crystal	space group	theory	K$_0$ [GPa]
Co$_4$Ag$_5$Cu$_3$	No. 156	PBEsol	154
Ta$_4$MnNb$_5$Ni$_2$	No. 12	PBEsol	205
Y3Cu2Zn4	C2/m	PBEsol	73
K2SrSnBr6	R3	PBEsol	19
TaW5Mo	Fmm2	EAM (force field)	286
ordered Sr$_{0.5}$Ca$_{0.5}$S$_2$	No. 125	SevenNet-l3i5 (machine-learned potential)	45
NbAu$_4$Ag	No. 123	PBEsol	167
MgSc$_2$Pt$_2$	No. 127	PBEsol	116
MgCd3S2Te2	Cm	PET-OMat-S (machine-learned potential)	42
Rb$_3$Ag$_3$As$_2$	No. 166	r²SCAN	24
Sc3PdPt2Sn3	P-62m	PET-OMAD-S (machine-learned potential)	120
Cs$_4$N$_6$BrCl	No. 65	PET-MAD-S 1.6 (machine-learned potential)	17